Computed values

DD-PBE0 on HSE06 geometries gives Tc on Al's site in α-Al2O3 (R-3c) (charge -1, spin 1/2, about C3 symmetry, nucleus: O with 4 Al at 1.83 to 2.01 Å, 4.4 Å from the atom with the most spin, mean of 3 alike) a ¹⁷O isotropic hyperfine coupling constant of -1.39 MHz, a ¹⁷O dipolar hyperfine coupling T (A∥ = a_iso + 2T) of -0.27 MHz, a ¹⁷O nuclear quadrupole coupling e²Qq/h of 2.17 MHz and a ∫(ρ↑ − ρ↓) dV over the atom's Voronoi cell of 0.001 electrons.

r2SCAN ΔSCF predicts that the Be_B–C_N pair in cubic boron nitride (F-43m) (charge 0, atom: B with 1 C at 1.55 Å and 3 N at 1.55 to 1.61 Å, 1.5 Å from the defect) (remark: such values missed their lab check, which had only other elements) has a ΔBE(B 1s) vs. defect-free bulk of -0.84 eV, an initial-state term of ΔE_B(B 1s) (defective minus perfect crystal) of -0.64 eV and a final-state term of the B 1s CLS (referenced to the defect-free bulk) of -0.20 eV.

LAK on r2SCAN geometries gives a Ga atom (neighbours O at 1.84, 1.85, 1.88 and 1.89 Å; nearest metal In at 3.18 Å; 4.6 Å from the defect) at an O vacancy with one H 2.1 Å away (charge 0; as H on metal; the missing O was bonded to 3 Ga; the metals nearest to the vacant site are Ga at 1.7 Å, Ga at 2.2 Å, Ga at 2.4 Å, Ga at 3.2 Å and Ga at 3.4 Å) in In-Ga-O in the amorphous phase (In:Ga at. ratio 1:5) (remark: not checked against measurements; a learned potential made the glass; the isotropic part lacks core polarization; this form is never the stable one in HSE06) a ⁶⁹Ga Fermi-contact hyperfine constant of 48.1 MHz, a gallium-69 principal hyperfine value of least magnitude of 45.8 MHz, an intermediate-magnitude principal component of the gallium-69 hyperfine interaction of 46.5 MHz and a ⁶⁹Ga hyperfine coupling A_zz (largest-magnitude principal value) of 52.0 MHz.

LAK on r2SCAN geometries predicts that an O atom (bonded to 2 Ga and 1 Zn; 3.26 Å from the defect) at interstitial H (charge -1; as H on metal; nearest metals Ga at 1.5 Å, Ga at 2.7 Å, Ga at 2.8 Å, Ga at 3.2 Å and Zn at 3.3 Å) in amorphous InGaZnO4 with a low mass density of 5.53 g cm⁻³ (remark: such values missed their lab check; a learned potential made the glass; usually not the lowest form at this charge; includes a lasting rearrangement of the glass) has a ¹⁷O quadrupole coupling C_Q (eQV_zz/h) of 5.59 MHz.

ωB97M-V//r2SCAN+rVV10 gives the ligand transfer O* + SiF4 → O-SiF3* + F*, which hands F to a top Ti atom (originally bonded to 5 O) on clean TiO2(110) (rutile) (surface area of 1.15 nm² per cell) (remark: not checked against measurements; sensitive to the slab's thickness) a binding energy of the reactant on the surface before reaction (negative if bound) of -0.69 eV and a reaction energy relative to the separated reactants of -1.69 eV.

harmonic transition-state theory on optB88-vdW//rev-vdW-DF2 predicts that the reaction of adsorbed HCOOH with adsorbed F to give adsorbed HCOO and adsorbed HF on Ru(0001) pre-covered with 11.8 F atoms per nm² (in-plane cell area 1.02 nm²) (remark: the same calculation in rev-vdW-DF2 missed its lab check on clean surfaces' barriers; an adsorbed state may be short-lived; only an estimate, as no saddle converged) has a log10 of the reverse rate coefficient in s⁻¹ per surface site at 300 °C, for unit coverages of the reacting species of 3.7.

r2SCAN predicts that Bi on N's site in TiTaN2 (I41/amd) (an ordered alloy) has a Bi Bader charge of -0.88 e, a local magnetic moment on Bi of 0 Bohr magnetons, an Ω_rel of 26.8 Å^3, a nearest Bi–Ti separation of 2.45 angstrom, a nearest Bi–Ta separation of 2.54 angstrom and a nearest Bi–N separation of 2.96 angstrom.

r2SCAN+rVV10 predicts that a (0001) slab in vacuum with 6 cation layers cleaved from bulk wurtzite AlN (space group P6_3mc) (2×2 in-plane supercell, A = 33 Å², 1 OH⁻ added to the positive termination and an equal number of H⁺ to the negative one) (remark: not checked against measurements; it may have no barrier to the lower form; only metastable) has a deviation of the cation interplanar spacing d_1,2 from its bulk value (planes indexed from the surface with positive polarization charge) of -1.4 %, a deviation of the cation interplanar spacing d_2,3 from its bulk value (planes indexed from the surface with positive polarization charge) of 4.4 %, a deviation of the cation interplanar spacing d_3,4 from its bulk value (planes indexed from the surface with positive polarization charge) of -6.5 %, a deviation of the cation interplanar spacing d_4,5 from its bulk value (planes indexed from the surface with positive polarization charge) of -4.2 % and a deviation of the cation interplanar spacing d_5,6 from its bulk value (planes indexed from the surface with positive polarization charge) of -8.0 %.

r2SCAN gives an extra Ni atom in amorphous InGaZnO4 (charge +2, mean over cells) (remark: a learned potential made the glass) a Bader charge on the nickel (Ni) atom at the migration transition state of 1.19 e, a total magnetic moment at the transition state of migration of 2 Bohr magnetons, a minimum Ni–neighbour separation at the saddle point of the migration path of 1.87 angstrom and a transition-state strain energy of the glass matrix for migration of 3.29 eV.

a collision-limit estimate on ωB97M(2)//PBE0-D3(BJ) predicts that the gas-phase reaction Co(OAc)3 → Co(OAc)2 + OAc (remark: not checked against measurements) has a maximum possible log10 k∞ at 400 °C, k∞ in s⁻¹ of -0.7.

PBEsol predicts that the band of the Si-O stretch of OH bonded to Si (2 modes per cell) at the reacting site before the step Hf-O-H* + SiCl4 → Hf-O-SiCl3* + HCl (earlier: HfCl4 binds at O-H and loses Cl as HCl, then H2O replaces the grafted group's Cl with OH, releasing HCl (three times)) on α-cristobalite SiO2(101) surface with 4.9 single silanol groups per nm² (in-plane cell area of 1.6 nm²) (remark: not checked against measurements) has an IR band intensity per simulation cell (electric field along the surface normal) of 67 km/mol.

r2SCAN+rVV10 gives the sulfur vacancy with an added fluorine atom near the interface of amorphous Al2O3 deposited on monolayer MoS2 (1.5 Å from interface 1 in monolayer MoS2) (remark: one site in one model; a broken-symmetry spin state; includes a wider rearrangement of the stack; not checked against measurements) a binding energy (positive if bound) relative to interstitial F 1.8 Å into the amorphous Al2O3 (Fermi level at the CBM of monolayer MoS2) of -0.39 eV.

LC-ωPBE-D3(BJ)/SMD//B3LYP-D4 gives the aqueous SiF3-N(CH3)SiH3 + HF + H3O⁺ reaction (Si–N cleavage, SiCN cluster model) (3 additional explicit water molecules, 1 M preassociated etchant, associative pathway) (remark: this method missed its lab check) a Gibbs energy change ΔG for forming the prereaction complex from the separated reactants at 25 °C of 33.2 kJ/mol, a G(TS1) − G(separated reactants) for Si–F bond formation with H transfer at 25 °C of 53.7 kJ/mol, a Gibbs free energy of the first intermediate (adduct) relative to the separated reactants at 25 °C of 34.9 kJ/mol, a Gibbs free energy of the second intermediate (adduct) relative to the separated reactants at 25 °C of -27.7 kJ/mol and a ΔG(separated reactants → product complex) at 25 °C of -77.1 kJ/mol.

r2SCAN gives an O atom (bonded to 3 Zn; to 4 Zn without the defect; 2.43 Å from the defect) at interstitial H (charge -1; as H on metal; nearest metals Zn at 1.6 Å, Zn at 1.7 Å, Ga at 2.5 Å, Zn at 2.9 Å and Zn at 2.9 Å) in Ga-Zn-O in the amorphous phase (Ga:Zn at. ratio 1:2) (remark: such values missed their lab check; a learned potential made the glass; usually not the lowest form at this charge; includes a lasting rearrangement of the glass; the sign means little, as η is near 1) a ¹⁷O quadrupole coupling C_Q (eQV_zz/h) of -3.01 MHz and an EFG asymmetry parameter η of 0.96.

r2SCAN gives an O atom (bonded to 2 In and 1 Ga; to 3 In and 1 Ga without the defect; 1.78 Å from the defect) at an O vacancy (charge +2; the missing O was bonded to 2 In and 1 Ga; nearest metals Ga at 2.0 Å, In at 2.3 Å, In at 2.5 Å, Ga at 2.7 Å and In at 3.0 Å) in amorphous In-Ga oxide (In:Ga = 2:1) (remark: such values missed their lab check; a learned potential made the glass) a ¹⁷O quadrupole coupling C_Q (eQV_zz/h) of 4.83 MHz and an EFG asymmetry parameter η of 0.32.

r2SCAN+rVV10 predicts that CO on Ge(100)(2×1) with a single SH and a single H on each dimer, the SH groups aligned on one side of the row (adsorbed without dissociation, 0.78/nm²) has a closest nonbonded contact between adsorbate C and surface Ge of 3.51 angstrom and a largest adsorption-induced change in C-O bond length of 0.001 angstrom.

r2SCAN+rVV10//rev-vdW-DF2 gives MoF5 adsorbed on Si-terminated Mo3Si(110) precovered with 5.2 I per nm² (1.35 nm² cell) (remark: the same calculation in rev-vdW-DF2 missed its lab check on clean surfaces; an adsorbed state may be short-lived) a change in adsorption energy relative to the clean surface (positive = weaker binding) of 0.60 eV.

r2SCAN+rVV10 gives antiparallel BL MgBr2 in the AbC AcB → AbC BaC sliding transition (stacking sequence read from the bottom up, capital letters denote anions) (remark: not checked against measurements) a change in the vacuum-to-vacuum electric potential difference, top minus bottom of 9.6 mV, a switchable vertical polarization in 2D (half the absolute difference in areal dipole density between the two states) of 0.043 pC/m, a binding energy per area between adjacent layers of 11.00 meV/Å^2, an energy barrier to lateral sliding of the layers of 10.78 meV per unit cell, an interlayer slip barrier per unit interface area of 0.853 meV/Å^2 and a maximum interfacial shear stress between the sliding layers of 197 MPa.

TASK predicts that interstitially incorporated Ti close to where the SiO2 film meets the Si(001) substrate in model 2 (1.0 Å into the Si from interface 1, bonded to 3 O + 1 Si at charge +2, bonded to 3 O + 1 Si at charge -1) (remark: one site in one model) has a defect effective U parameter centered on charge state 0 of 0.64 eV.

r2SCAN ΔSCF on r2SCAN+rVV10 geometries gives a surface Si atom (bonded to 3 Co and 2 Si, and to I and Hf of the adsorbate; level with the adsorbate-free surface's top heavy atom; one of 2 alike) beside intact adsorbed HfI4 on (111)-oriented CoSi2 with a bare surface ending in the atomic planes Si, Co, Si (coverage = 0.91/nm2) (remark: its lab check passed, but had no case like this; at best metastable, as a reacted form is lower) a binding energy of the Si 2p3/2 photoemission line (zero at the Fermi level, calibrated using one measured line) of 99.06 eV, a binding energy offset of the silicon 2p3/2 photoemission peak from the substrate's own peak of -0.32 eV, an initial-state contribution to the Si 2p3/2 core-level shift relative to the substrate peak of -0.16 eV and a screening component of the substrate-referenced silicon 2p3/2 binding-energy shift of -0.16 eV.

r2SCAN gives the V_B–H_i pair in cubic boron arsenide (F-43m) (charge -2, nearly C3v symmetry, local vibrational mode: the only one, mainly a stretch of As-H) (remark: the structure may be metastable in r2SCAN; may depend on the cell's size and k-points) a fraction of the mode's kinetic energy localized on the defect's H atom of 0.99 and a tilt of the defect H atom's oscillation direction away from ⟨111⟩ of 0 deg.

LAK on r2SCAN geometries predicts that a Zn atom (bonded to 4 O; 3.42 Å from the defect) at an O vacancy with one H 2.5 Å away (charge -1; as H on metal; the missing O was bonded to 2 Ga and 1 Zn; the metals nearest to the vacant site are Ga at 1.4 Å, Zn at 1.6 Å, Ga at 2.9 Å, Ga at 3.4 Å and Zn at 3.4 Å) in a-In–Ga–Zn–O with cation ratio In:Ga:Zn = 2:3:1 (remark: such values missed their lab check; a learned potential made the glass; metals trap two of the electrons, and in HSE06 such forms are almost never as stable as charge +1) has a ⁶⁷Zn NQCC (C_Q) of 17.2 MHz.

optB88-vdW//rev-vdW-DF2 predicts that *AlH2 → *AlH + *H on Ni2Al3(10-11) (Al-terminated) (remark: this method puts whole depositions too far uphill) has a surface reaction energy ΔE, each adsorbate in its own cell of -0.22 eV.

rev-vdW-DF2 gives solid Ga(C8H14NO)(NMe2)2 (C8H14NO has SMILES CC([O-])=CC(C)=NC(C)C) (molecular solid, P21/c, 4 f.u. per primitive cell) a lowest zone-center optical phonon frequency of 27 cm-1.

r2SCAN gives a Ga atom (bonded to 4 O and 1 H; to 4 O without the defect; 1.76 Å from the defect) at an O vacancy with one H 2.2 Å away (charge -1; as H on metal; the missing O was bonded to 2 Ga and 1 Zn; the metals nearest to the vacant site are Ga at 1.4 Å, Ga at 1.6 Å, Zn at 2.4 Å, Ga at 2.7 Å and Zn at 3.1 Å) in Ga-Zn-O in the amorphous phase (Ga:Zn at. ratio 5:1) (remark: not checked against measurements; a learned potential made the glass; metals trap two of the electrons; without the cell's charged background, about 0.2 eV higher per unit of positive charge; with the core hole its sign may differ) an initial-state contribution to the Ga 1s binding energy shift from the average over Ga atoms in the defect-free film of -0.17 eV and an initial-state ΔBE(Ga 1s) vs. the same atom without the defect of -0.04 eV.

r2SCAN predicts that an In atom (bonded to 6 O; 3.05 Å from the defect) at interstitial H (charge -1; as a hydroxyl; nearest metals Zn at 2.2 Å, In at 2.4 Å, Zn at 2.4 Å, Zn at 2.7 Å and Zn at 3.0 Å) in a-In–Ga–Zn–O with cation ratio In:Ga:Zn = 1:1:2 (remark: such values missed their lab check, which had only other elements; a learned potential made the glass; it may ionize in a larger cell; metals trap two of the electrons, and in HSE06 such forms are almost never as stable as charge +1) has a ¹¹⁵In C_Q of 145 MHz and an EFG asymmetry parameter η of 0.25.

ωB97M-V/SMD//B3LYP-D4 gives the intermediate in the aqueous cleavage of the Si-O bond of Si(CH3)2(OH)-OSiH3 (a cluster model of a low-k organosilicate) by HF2⁻ with NH4⁺ (3 further explicit waters, etchant at 1 mol/L, its parts already together, associative path; at this point: adduct) a Wiberg index of the scissile Si–O bond to the leaving group of 0.48, an intrinsic atomic orbital (IAO) charge on the Si center of 1.69 e, a net atomic charge of the leaving O from IAO population analysis of -1.01 e and a Wiberg bond order (WBO) of the new silicon–fluorine bond of 0.39.

r2SCAN predicts that a Zn atom (bonded to 3 O; to 4 O without the defect; 2.61 Å from the defect) at an O vacancy with one H 2.6 Å away (charge +1; as H on metal; the missing O was bonded to 1 In and 3 Zn; the metals nearest to the vacant site are Zn at 2.4 Å, Zn at 2.6 Å, Zn at 2.7 Å, In at 2.9 Å and Zn at 3.1 Å) in In-Zn-O in the amorphous phase (In:Zn at. ratio 1:5) (remark: not checked against measurements; a learned potential made the glass; includes a lasting rearrangement of the glass; without the cell's charged background, about 0.2 eV higher per unit of positive charge; with the core hole its sign may differ) has an initial-state contribution to the Zn 1s binding energy shift from the average over Zn atoms in the defect-free film of 1.17 eV and an initial-state ΔBE(Zn 1s) vs. the same atom without the defect of 1.04 eV.

HISS gives V_O near the a-La2O3/a-HfO2 interface (5.4 Å deep in the a-HfO2 layer measured from interface 1, bonded to 3 Hf) (remark: one site in one model; a metastable level in HSE06; the carrier is trapped on other atoms nearby; the same calculation in HSE06 missed its lab check) a (-1/-2) charge transition level above the VBM of amorphous La2O3 of 4.21 eV.

LDA predicts that a parallel bilayer of Sb2Te3 in AbCaB AbCaB stacking (stacking sequence read from the bottom up, capital letters denote anions) (remark: not checked against measurements) has a VBM energy with the top-side vacuum level set to zero of -4.845 eV and a conduction band minimum relative to the top vacuum level of -4.458 eV.

r2SCAN gives O_S in cubic ordered ZnSe0.25S0.75 (P-43m) (ordered phase of the alloy) a Bader charge of the O atom in charge state 0 of -1.26 e.

RPBE on r2SCAN geometries predicts that Sb migration by the vacancy mechanism in RuSi (Pm-3m) (on Si's site, paired with a vacancy of Si) (remark: not checked against measurements) has an E_b(solute–vacancy), with E_b > 0 for attraction of 0.51 eV.